First-principles data

[ωB97X-V] TS for gas-phase activation of Si₂H₆ by MoI₄ via oxidative addition to form Mo(SiH₃)₂I₄, singlet path, step 1 of 2 (remark: spin-contaminated): Si-Si distance (bond that the reaction breaks) = 2.35 Å, Si-Si Mayer bond order (bond that the reaction breaks) = 0.89, Mo-Si distance (shorter bond that the reaction forms) = 3.04 Å, Mo-Si Mayer bond order (shorter bond that the reaction forms) = 0.24, Mo-Si distance (longer bond that the reaction forms) = 3.45 Å, Mo-Si Mayer bond order (longer bond that the reaction forms) = 0.11
[transition-state theory with Eckart tunneling on r²SCAN-D4//ωB97X-D3(BJ)] homogeneous gas-phase protolytic reaction between SiCl₃NH₂ and NH₃ producing SiCl₂(NH₂)₂ and HCl (remark: the same calculation in ωB97M-V missed its lab check on rates): log10 of the rate constant in cm³ molecule⁻¹ s⁻¹ (100 °C, high-pressure limit) = -18.4, log10 of the rate constant in cm³ molecule⁻¹ s⁻¹ (200 °C, high-pressure limit) = -17.5, log10 of the rate constant in cm³ molecule⁻¹ s⁻¹ (300 °C, high-pressure limit) = -16.9, log10 of the rate constant in cm³ molecule⁻¹ s⁻¹ (400 °C, high-pressure limit) = -16.4
[HSE] vacancy on the Ga site near the interface of Al₂O₃ and As-terminated In₀.₅Ga₀.₅As (001), 5.4 Å into the In0.5Ga0.5As from interface 2, the lower As-terminated (001) face of In0.5Ga0.5As against Al2O3, at a site bonded to 4 As (remark: one site in one model; a metastable level; the defect moves or rebonds away from this site; includes a wider rearrangement of the stack; this method missed its lab check): transition level above valence band of In0.5Ga0.5As (0/-1) = 0.27 eV, transition level below conduction band of In0.5Ga0.5As (0/-1) = 0.25 eV, transition level above valence band of amorphous Al2O3 (0/-1) = 3.85 eV, transition level below conduction band of amorphous Al2O3 (0/-1) = 1.58 eV
[r²SCAN] amorphous Ga2O3, O atom (bonded to 3 Ga; 2.09 Å from the defect) at an O vacancy (charge 0; the missing O was bonded to 4 Ga; nearest metals Ga at 2.0 Å, Ga at 2.1 Å, Ga at 2.3 Å, Ga at 2.3 Å and Ga at 3.1 Å) (remark: such values missed their lab check; a learned potential made the glass): quadrupole coupling C_Q of ¹⁷O = 5.19 MHz, field-gradient asymmetry η = 0.23